DFT results

Compound & Case & Theory & Remark & Result \\
\hline
amorphous In-Ga-Zn-O (In:Ga:Zn = 4:1:1) & In atom (bonded to 6 O; to 5 O without the defect; 2.73 Å from the defect) at an O vacancy holding two H (charge +2; as one H on metal and a hydroxyl; the missing O was bonded to 4 In; nearest metals In at 2.1 Å, In at 2.2 Å, In at 2.3 Å, In at 2.7 Å and In at 3.6 Å) & r²SCAN & such values missed their lab check, which had only other elements; a learned potential made the glass; includes a lasting rearrangement of the glass & ¹¹⁵In NQCC (C_Q) 332 MHz; EFG tensor asymmetry 0.66 \\
amorphous InGaZnO4 of low density (5.53 g/cm³) & In atom (neighbours O at 2.06, 2.07, 2.11 and 2.38 Å; H at 1.99 Å; nearest metal Zn at 3.21 Å; 1.99 Å from the defect) at interstitial H (charge -1; as H on metal; nearest metals In at 2.0 Å, In at 2.0 Å, Zn at 2.4 Å, Zn at 2.9 Å and In at 3.1 Å) & LAK on r2SCAN geometries & such values missed their lab check, which had only other elements; a learned potential made the glass; usually not the lowest form at this charge & ¹¹⁵In NQCC (C_Q) -254 MHz; EFG tensor asymmetry 0.70 \\
In2O3 in the amorphous state & In atom (neighbours O at 2.13, 2.15, 2.16 and 2.17 Å; H at 1.89 Å; nearest metal In at 3.25 Å; 1.89 Å from the defect) at an O vacancy holding two H (charge 0; as two H on metals; the missing O was bonded to 4 In; nearest metals In at 2.1 Å, In at 2.4 Å, In at 2.7 Å, In at 2.8 Å and In at 3.5 Å) & HSE06 on r2SCAN geometries & such values missed their lab check, which had only other elements; a learned potential made the glass; includes a lasting rearrangement of the glass & ¹¹⁵In NQCC (C_Q) 240 MHz; EFG tensor asymmetry 0.33 \\
amorphous In-Ga-Zn-O (In:Ga:Zn = 3:1:2) & In atom (bonded to 5 O; to 6 O without the defect; 2.29 Å from the defect) at an O vacancy holding one H (charge +1; as H on metal; the missing O was bonded to 3 In; nearest metals In at 2.0 Å, In at 2.3 Å, In at 2.5 Å, Zn at 3.6 Å and In at 3.7 Å) & LAK on r2SCAN geometries & such values missed their lab check, which had only other elements; a learned potential made the glass & ¹¹⁵In NQCC (C_Q) 232 MHz \\
amorphous In-Ga-Zn oxide (In:Ga:Zn = 10:1:1) & In atom (bonded to 6 O; 2.61 Å from the defect) at interstitial H (charge +1; as a hydroxyl; nearest metals Zn at 2.4 Å, In at 2.6 Å, Ga at 2.6 Å, In at 2.7 Å and In at 2.8 Å) & LAK on r2SCAN geometries & such values missed their lab check, which had only other elements; a learned potential made the glass; the sign means little, as η is near 1 & ¹¹⁵In NQCC (C_Q) -122 MHz \\
amorphous In-Ga-Zn-O (In:Ga:Zn = 4:2:3) & In atom (neighbours O at 2.12, 2.12, 2.22, 2.23 and 2.41 Å; H at 1.78 Å; nearest metal Ga at 3.33 Å; 1.78 Å from the defect) at an O vacancy holding two H (charge 0; as two H on metals; the missing O was bonded to 3 In; nearest metals In at 2.0 Å, In at 2.2 Å, In at 2.3 Å, Ga at 3.0 Å and Zn at 3.1 Å) & r²SCAN & such values missed their lab check, which had only other elements; a learned potential made the glass & ¹¹⁵In NQCC (C_Q) 278 MHz; EFG tensor asymmetry 0.86 \\
amorphous In-Ga-Zn oxide (In:Ga:Zn = 2:2:1) & In atom (bonded to 6 O at 2.10 to 2.27 Å), defect-free, quenched sample 7 & r²SCAN & such values missed their lab check, which had only other elements; a learned potential made the glass & ¹¹⁵In NQCC (C_Q) -199 MHz; EFG tensor asymmetry 0.49 \\
non-crystalline In-Ga oxide of metal composition In:Ga = 1:1 & In atom (bonded to 6 O; 2.86 Å from the defect) at interstitial H (charge -1; as H on metal; nearest metals Ga at 1.7 Å, Ga at 2.2 Å, In at 2.3 Å, In at 2.9 Å and Ga at 3.1 Å) & LAK on r2SCAN geometries & such values missed their lab check, which had only other elements; a learned potential made the glass; usually not the lowest form at this charge; includes a lasting rearrangement of the glass & ¹¹⁵In NQCC (C_Q) 257 MHz \\
amorphous In-Ga-Zn-O (In:Ga:Zn = 5:1:3) & In atom (bonded to 5 O; to 6 O without the defect; 2.63 Å from the defect) at an O vacancy (charge +2; the missing O was bonded to 3 In; nearest metals In at 2.3 Å, In at 2.6 Å, In at 2.6 Å, Zn at 2.9 Å and In at 2.9 Å) & r²SCAN & such values missed their lab check, which had only other elements; a learned potential made the glass & ¹¹⁵In NQCC (C_Q) 80 MHz; EFG tensor asymmetry 0.51 \\
amorphous In-Ga-Zn oxide (In:Ga:Zn = 2:1:1) & In atom (with a share of the trapped electrons; neighbours O at 2.11, 2.13 and 2.21 Å; nearest metal In at 2.93 Å; 2.74 Å from the defect) at interstitial H (charge -1; as a hydroxyl; nearest metals Ga at 2.5 Å, Ga at 2.6 Å, In at 2.7 Å, In at 2.7 Å and In at 2.8 Å) & r²SCAN & such values missed their lab check, which had only other elements; a learned potential made the glass; metals trap two of the electrons, and in HSE06 such forms are almost never as stable as charge +1; includes a lasting rearrangement of the glass & ¹¹⁵In NQCC (C_Q) -275 MHz; EFG tensor asymmetry 0.73 \\
amorphous In-Ga-Zn-O (In:Ga:Zn = 3:2:1) & In atom (bonded to 6 O at 2.09 to 2.26 Å), pristine structure from quench run 1 & HSE06 on r2SCAN geometries & such values missed their lab check, which had only other elements; a learned potential made the glass & ¹¹⁵In NQCC (C_Q) -167 MHz \\
amorphous In-Ga-Zn-O (In:Ga:Zn = 3:1:1) & In atom (neighbours O at 2.08, 2.11, 2.21, 2.22 and 2.32 Å; nearest metal Zn at 3.19 Å; 2.2 Å from the defect) at an O vacancy (charge +2; the missing O was bonded to 3 In; nearest metals In at 2.2 Å, In at 2.2 Å, In at 2.7 Å, In at 3.4 Å and In at 3.6 Å) & HSE06 on r2SCAN geometries & such values missed their lab check, which had only other elements; a learned potential made the glass; includes a lasting rearrangement of the glass & ¹¹⁵In NQCC (C_Q) -202 MHz; EFG tensor asymmetry 0.47 \\